1. antipolar orthorhombic (Pbca) HfO2 with Zr on 50% of the cation sites, with the dopants filling adjacent cation planes in turn, normal to the polar phase's a axis, stress-free, Hf16Zr16O64 cell: r2SCAN+rVV10 Q_Bader(Zr), mean 2.69 e, Q_Bader(Hf), mean 2.73 e, Q_Bader(O), mean -1.36 e
2. zirconium-doped HfO2, antipolar orthorhombic phase (Pbca), dopant concentration 75% of cation sites, zero external stress, random alloy modelled by one Zr24Hf8O64 SQS: r2SCAN+rVV10 Q_Bader(Zr), mean 2.69 e, Q_Bader(Hf), mean 2.73 e, Q_Bader(O), mean -1.35 e
3. P42/nmc-phase ZrO2 with 1.56% O-site vacancies left uncompensated, Zr32O63 cell, energetically most favorable orientation of this phase when held to the polar phase's (001) plane at +2% equibiaxial strain: r2SCAN+rVV10 (remark: the tetragonal cell is distorted, and is tetragonal only on average) Q_Bader(Zr), mean 2.64 e, Q_Bader(O), mean -1.34 e
4. P42/nmc-phase ZrO2 (tetragonal), in-plane cell vectors of the polar phase's (111) plane scaled by -1% biaxial strain, own orientation of lowest energy: r2SCAN+rVV10 Q_Bader(Zr), mean 2.70 e, Q_Bader(O), mean -1.35 e
5. monoclinic HfO2, space group P21/c, with Zr substituted on 25% of the cation sublattice, zero external stress, random alloy modelled by one Hf24Zr8O64 SQS: r2SCAN+rVV10 Q_Bader(Zr), mean 2.68 e, Q_Bader(Hf), mean 2.72 e, Q_Bader(O), mean -1.36 e
6. monoclinic (P21/c) ZrO2 with N on 1.56% of the anion sites and F on 1.56% of the anion sites, Zr32O62NF supercell, zero stress: r2SCAN+rVV10 Q_Bader(Zr), mean 2.68 e, Q_Bader(O), mean -1.34 e, Q_Bader(N), mean -1.69 e, Q_Bader(F), mean -0.81 e
7. N-doped m-ZrO2 (P21/c), 3.12% of anion sites substituted, with 1.56% compensating O vacancies, Zr32O61N2 cell, energetically most favorable orientation of this phase when held to the polar phase's (001) plane at 0% equibiaxial strain: r2SCAN+rVV10 Q_Bader(Zr), mean 2.67 e, Q_Bader(N), mean -1.70 e, Q_Bader(O), mean -1.34 e
8. non-polar orthorhombic (Pbcn) HfO2 with Zr on 75% of the cation sites, with the dopants filling adjacent cation planes in turn, normal to the polar phase's c axis, Zr24Hf8O64 supercell, zero stress: r2SCAN+rVV10 Q_Bader(Zr), mean 2.70 e, Q_Bader(Hf), mean 2.74 e, Q_Bader(O), mean -1.36 e
9. zirconium disilicide in Cmcm: r2SCAN mean net Bader charge per Zr atom 1.41 e, mean net Bader charge per Si atom -0.71 e
10. polar orthorhombic (Pca21) ZrO2 with N on 3.12% of the anion sites and F on 3.12% of the anion sites, Zr32O60N2F2 supercell, zero stress: r2SCAN+rVV10 Q_Bader(Zr), mean 2.68 e, Q_Bader(O), mean -1.35 e, Q_Bader(N), mean -1.67 e, Q_Bader(F), mean -0.82 e